First-principles data

Within r²SCAN, hexagonal Gd₂CBr (P6₃/mmc, hexagonal) is found to have a mean atomic volume of 22 Å^3/atom.
Within r²SCAN, tetragonal V₄FeGe₃ (I4/mcm, tetragonal) is found to have a ΔHf of -0.4 eV per atom.